DFT results

Q: What does rev-vdW-DF2//r2SCAN+rVV10 give for the reaction O-H* + Hf(NMe2)4 → O-Hf(NMe2)3* + HNMe2 (Hf(NMe2)4 = tetrakis(dimethylamido)hafnium) at a full inhibitor layer of trimethoxy(propyl)silane (bound by Si(nPr)(OMe)3 + H* → SiC5H13O2* + CH4O; 2.0 per nm²) on amorphous TiO2 with 4.1 OH per nm² (1.46 nm² cell) (remark: not checked against measurements; from a constrained structure, not a true saddle; one patch of a glass that a learned potential made; other bonds change too; the top may be a constrained point on the way into the layer)?
A: The ETS relative to the separated reactants is -0.11 eV, the surface reaction barrier starting from the adsorbed state is 0.69 eV and the change in transition-state energy on inhibition, inhibited minus uninhibited, most favourable site on each surface is 1.65 eV.

Q: What does ωB97M-V/C-PCM//B3LYP-D4 give for Ge–Si bond oxidation in GeH2(SiH3)-SiH3 (SiGe model cluster) by aqueous ClO⁻ (concerted oxidation with 3 additional explicit waters, etchant concentration 1 mol L⁻¹) (remark: this method missed its lab check; the change with temperature is unreliable; ωB97M-V's barriers for Ge and SiGe are far above those from measured etch rates)?
A: The log10(k_Eyring/s⁻¹) per bond at 80 °C with 1 mol/L etchant is 3.1.

Task: estimate the rev-vdW-DF2 result for a cluster of 2 Mo atoms on the bare monoclinic HfO2(-111) surface (most stable structure located, not reacted with the substrate) (remark: the same calculation in r2SCAN+rVV10 missed its lab check; rests on an intact structure that is metastable against reacting with the surface).
Answer: Eb = [n E_adatom/slab − E_cluster/slab − (n − 1) E_slab]/n 2.13 eV and binding energy of one atom to the rest of the adsorbed cluster, relative to an isolated adatom (positive if bound) 4.25 eV

Task: estimate the harmonic transition-state theory on RPBE//rev-vdW-DF2 result for cyclo[C(CHCH3)CHCHCHCH]* + * → cyclo[C(CHCH2)CHCHCHCH]* + H* over Ir(111).
Answer: log10(kf/s⁻¹) at 200 °C 4.6, log10(kf/s⁻¹) at 300 °C 6.1, log10(kf/s⁻¹) at 400 °C 7.1, log10 of the reverse rate constant in s⁻¹ at 300 °C, per site at unit coverages 6.2 and log10 of the probability of reaction per surface impingement from the gas at 300 °C -0.1

Task: estimate the HSE06 ΔSCF result for an N atom (bonded to 1 H at 1.04 Å, 2 Si at 1.78 to 1.89 Å and 1 Ga at 2.17 Å; 1.5 Å into the amorphous Si3N4 from the interface at the metal face (0001) of Al0.25Ga0.75N) in a stack of Si3N4 on the polar faces of Al0.25Ga0.75N (remark: atoms' shifts narrowly missed their lab check; one small model of the interface; includes this model's interface dipole).
Answer: N 1s BE shift (reference: mean peak position inside the Al0.25Ga0.75N) 1.37 eV

Task: estimate the LAK on r2SCAN geometries result for an O atom (bonded to 1 In, 1 Ga and 1 Zn; 2.98 Å from the defect) at an O vacancy (charge 0; the missing O was bonded to 1 In, 1 Ga and 2 Zn; nearest metals Ga at 1.8 Å, Zn at 1.9 Å, Zn at 2.4 Å, In at 2.5 Å and In at 3.4 Å) in a-In–Ga–Zn–O with cation ratio In:Ga:Zn = 3:1:2 (remark: such values missed their lab check; a learned potential made the glass).
Answer: ¹⁷O quadrupole coupling constant (C_Q) 4.28 MHz

Q: What does ωB97M-V//ωB97X-D3(BJ) give for the gas-phase oxidative addition of CH3CH2I to PtCl2(CO) to form Pt(C2H5)Cl2I(CO) (remark: this method missed its lab check on transition metals' reaction enthalpies)?
A: The heat of reaction ΔH at 298 K is -66.3 kJ mol⁻¹, the reaction Gibbs free energy (T = 100 °C, p = 1 bar) is -0.7 kJ mol⁻¹, the reaction Gibbs free energy (T = 200 °C, p = 1 bar) is 17.3 kJ mol⁻¹, the reaction Gibbs free energy (T = 300 °C, p = 1 bar) is 35.0 kJ mol⁻¹ and the reaction Gibbs free energy (T = 400 °C, p = 1 bar) is 52.6 kJ mol⁻¹.

Q: What does DFT (PBEsol) give for polar Pca2₁ ZrO2 containing Zn on 6.25% of cation sites together with compensating O-site vacancies on 3.12% of O sites (zero stress, single Zr30Zn2O62 SQS, homogeneous polarization switching via the tetragonal phase) (remark: the same calculation in r2SCAN+rVV10 missed its lab check; real films switch at far lower fields)?
A: The theoretical intrinsic coercivity from the steepest slope of the polarization-reversal path, forward is 6.0 MV/cm and the backward-switching intrinsic Ec, from the steepest gradient of the energy–polarization path is 7.7 MV/cm.

Q: What does DFT (r2SCAN) give for wurtzite GaN with Mg on 33.3% of the cation sites and Ta on 16.7% of the cation sites (stress-free, one quasi-random Ga24Mg16Ta8N48 cell, uniform polarization reversal through the layered hexagonal structure) (remark: not checked against measurements)?
A: The transition-state energy for polarization switching, relative to the initial polar state is 124.6 meV per formula unit, the energy difference between the reversed and initial states at fixed dopant positions is -7.1 meV per formula unit and the switched charge density along c divided by two (Ps) is 117.8 μC cm⁻².

Task: estimate the DFT (r2SCAN) result for Ni on Zr's site in monoclinic ZrO2 (P21/c) (in its lowest form at each charge) (remark: not checked against measurements).
Answer: transition level ε(-/2-) measured from the VBM 1.18 eV, pressure derivative of the (-1/-2) level position above the valence-band maximum 22 meV/GPa and d(EC − ET)/dp, -1/-2 level -22 meV/GPa

Q: What does transition-state theory on ωB97M-V//r2SCAN+rVV10 give for NH3 adsorbed on a full inhibitor layer of acetic acid (bound by AcOH + OH* → C2H3O2* + H2O; 3.4 per nm²) on a-SiO2 with an OH site density of 4.1 sites/nm² (1.45 nm² supercell, gas pressure 10 Pa) (remark: r2SCAN+rVV10 missed its lab check on layers' densities and losses; one patch of a glass that a learned potential made; the slab has a lower form)?
A: The log10 θeq of the intact molecule at 250 °C, neglecting reactions is -7.2.

Task: estimate the r2SCAN ΔSCF result for an O atom (neighbours Ga at 1.86 Å (which has 4 O), Ga at 1.87 Å (5 O), Ga at 1.93 Å (5 O)) in non-crystalline Ga2O3 (quenched sample no. 4, free of defects) (remark: not checked against measurements; a learned potential made the glass).
Answer: O 1s chemical shift in binding energy, referenced to the average of all O sites in the defect-free film 0.11 eV

Task: estimate the DFT (r2SCAN) result for C migration by the interstitial mechanism in CuAl2 (I4/mcm) (at the highest saddle for diffusion along [001], C next to 5 Al and 2 Cu).
Answer: shortest carbon-aluminum distance 1.95 angstrom, shortest carbon-copper distance 2.27 angstrom, distance between the C atom and the closest Al site of the perfect lattice 1.59 angstrom and jump length of C 1.72 angstrom

Task: estimate the PBE0-D3(BJ) result for the gas-phase reaction V(OSiMe3)4 → V(OSiMe3)3 + OSiMe3 (remark: not checked against measurements).
Answer: bond dissociation enthalpy, ΔH_298 396.2 kJ mol⁻¹ and ΔS of reaction at T = 298 K and p = 1 bar 224 J/(mol K)

Task: estimate the r2SCAN-D4//PBE0-D3(BJ) result for the gas-phase reaction Fe(CO)4(thf) → Fe(CO)4 + THF (thf: tetrahydrofuran) (remark: this method missed its lab check; a ground state's spin is unsure).
Answer: bond dissociation enthalpy, ΔH_298 79.9 kJ mol⁻¹

Task: estimate the PBEsol on HSE06 geometries result for interstitial titanium in GaN (charge +2, spin 1, about C3v symmetry, nucleus: Ga with 4 N at 1.90 to 2.03 Å and 1 Ti at 2.65 Å, 2.65 Å from the atom with the most spin, mean of 3 alike) (remark: the isotropic part lacks core polarization).
Answer: isotropic hyperfine parameter a(⁶⁹Ga) -10.5 MHz and dipolar hyperfine coupling T(⁶⁹Ga) (A∥ = A_iso + 2T) -1.41 MHz

Task: estimate the r2SCAN+rVV10 result for free-standing monolayer 1H-MoS2 at 2% biaxial tension with two S vacancies, one in each face and as close as possible, plus one adsorbed Al atom (remark: not checked against measurements; a trap on the path costs more to leave).
Answer: barrier to cross the sheet from its landing position 1.49 eV

Q: What does r2SCAN with semicore states give for a Zn atom (bonded to 4 O at 1.92 to 2.18 Å) in low-density a-InGaZnO4 (ρ = 5.24 g/cm³) (quenched sample no. 4, free of defects) (remark: such values missed their lab check; a learned potential made the glass)?
A: The ⁶⁷Zn quadrupole coupling C_Q (eQV_zz/h) is 32.2 MHz.

Q: What does r2SCAN+rVV10//rev-vdW-DF2 give for *ScBr2 + *H → *ScBr + *HBr on the mixed Al/Sc-terminated Al3Sc(111) surface (remark: the same calculation in rev-vdW-DF2 missed its lab check; no saddle was found on the path)?
A: The top of the proposed energy profile, referenced to the individually adsorbed reactants is 3.06 eV.

Q: What does r2SCAN with HSE06 band edges + a polaron self-interaction correction give for a sulfur dopant on a nitrogen site in Al7ScN8 (Cm, #8) (ordered alloy, Wyckoff position 2a, coordinated by 4 Al at an average distance of 1.94 Å) (remark: this method missed its lab check on levels)?
A: The zero-phonon energy for hole capture at a centre of charge 0 is 4.90 eV, the Franck-Condon shift dFC for capture of a hole by a center of charge 0 is 0.73 eV, the average vibrational quantum for hole capture by a center of charge 0 is 77 meV, the lower bound on the HR factor for hole capture at charge 0 is 9.4, the classical nonradiative hole-trapping barrier (defect charge 0 before capture) is 6.02 eV and the PL band width W(300 K) for hole capture by the 0 state is 0.58 eV.

Task: estimate the optB88-vdW//PBE0-D3(BJ) result for the gas-phase reaction AlH2I → AlH + HI (remark: the same calculation in ωB97M-V missed its lab check).
Answer: ΔH_rxn at 298 K 251.6 kJ mol⁻¹

Q: What does rev-vdW-DF2 give for ferromagnetic Co(0001) with one Co atom at a depth of 1.9 Å replaced by Mg (remark: this method missed its lab check on pure metals)?
A: The Mg_Co defect formation energy (μ_Mg from solid Mg, μ_Co from ferromagnetic bulk Co) is 0.77 eV and the segregation energy relative to the equivalent site 4.0 Å below the surface (negative if this site is favored) is 0.04 eV.

Task: estimate the RPBE ΔSCF on r2SCAN+rVV10 geometries result for a C atom (in C6H6N; bonded to H and 2 C, and to 2 Mo of the surface; one of 2 alike) of the adsorbed product of the step aniline → NHPh* + H* (aniline dissociates at a bond to H) on bare Mo(110) (coverage 0.89 per nm²) (remark: its lab check passed, but had no case like this; the product may have lower forms).
Answer: BE(C 1s) relative to the Fermi edge with single-line experimental calibration 284.58 eV

Q: What does DFT (r2SCAN) give for an added Ir atom in a-HfO2 (q = 0, average of the lowest-energy sites of the cells) (remark: a learned potential made the glass)?
A: The Bader charge on the Ir atom is 0.03 e and the N↑ − N↓ is 1 μ_B.